At the GGA-PBE level, the (11-20) surface of As3 Ga2 In1 (P3m1) (slab thickness = 4.2 Å) shows an ionisation energy of 5.22 eV.